{"compound": "monoclinic NiCo2Se4", "space_group": "C2/m", "system": "(100) surface, ending in half a plane of Ni over 2 Se", "method": "r²SCAN", "Ni magnetic moment (topmost sites, within atomic spheres) [μB]": 0.46}